{"formula": "tungsten sulfide tetrabromide", "sg": "P-1, No. 2", "xc": "rev-vdW-DF2", "remark": "doubtful", "harmonic average of the effective mass of holes over crystal directions [m₀]": 1.541}
{"formula": "C1 Cu1 N1 O1", "sg": "Cm, No. 8", "case": "+2.4% uniaxial strain along [010]", "xc": "GGA-PBEsol", "remark": "doubtful", "harmonic average of the effective mass of holes over crystal directions [m₀]": 3.014}
{"formula": "Na2 Se4 Si1 Sr1", "sg": "I-42m, No. 121", "xc": "MVS", "harmonic average of the effective mass of holes over crystal directions [m₀]": 1.073}
{"formula": "lead molybdenum oxide", "sg": "I4_1/a, No. 88", "case": "at 16 GPa", "xc": "GLLB-SC", "harmonic average of the effective mass of holes over crystal directions [m₀]": 1.101}